Simulation summary

Within r²SCAN, hexagonal CoGe2Hf6 (space group P-62m) is found to have an imaginary part of the interband dielectric function at 0.5 eV of 63, an imaginary part of the interband dielectric function at 0.75 eV of 42, an imaginary part of the interband dielectric function at 1 eV of 26, an imaginary part of the interband dielectric function at 1.25 eV of 22, an imaginary part of the interband dielectric function at 1.5 eV of 23 and an imaginary part of the interband dielectric function at 2 eV of 20.
Within r²SCAN, triclinic Na2Zn(SeO4)2·2H2O (space group P-1) is found to have a valence-band separation Ev1 − Ev2 of 0.12 eV.
Within r²SCAN, monoclinic Ag2Cu3Zn4 (space group C2/m) is found to have an E_form of -0.02 eV atom⁻¹.
monoclinic Cl6Cs3V (space group P21/c) was studied in r2SCAN+U+rVV10, where its NN V–Cl separation equals 2.40 Å and its NN Cs–Cl separation equals 3.27 Å.
tetragonal B2Ru5SnY2 (space group P4/mbm) was studied in r²SCAN, where its partial DOS of Y 4d states at EF per eV and Y atom equals 0.29, its partial DOS of Ru 4d states at EF per eV and Ru atom equals 1.19, its partial DOS of Sn 5s states at EF per eV and Sn atom equals 0.011, its partial DOS of Sn 5p states at EF per eV and Sn atom equals 0.18 and its partial DOS of B 2p states at EF per eV and B atom equals 0.18.
monoclinic CrNa3O8P2 (space group C2/m) was studied in r2SCAN+U, where its CBM effective mass equals 24.00 mₑ.
Within r²SCAN, LaCo4P12 (space group Im-3) is found to have a shear modulus of elasticity of 108 GPa, a Young's modulus of 262 GPa, a Poisson ratio of 0.22, a density ρ of 5.22 g/cm3, a bulk modulus (K) of 153 GPa and an elastic anisotropy (universal index) of 0.02.
hexagonal B2InNb4P (space group P-6m2) was studied in r²SCAN, where its EFG Vzz (In) equals -20.9 ×10²¹ V/m², its EFG asymmetry parameter η at the In site equals 0.00, its modulus of the indium nuclear quadrupole coupling e²Qq/h equals 391 MHz, its highest pure quadrupole resonance frequency of indium equals 65.1 MHz, its EFG Vzz (B) equals 0.08 ×10²¹ V/m² and its EFG asymmetry parameter η at the B site equals 0.00.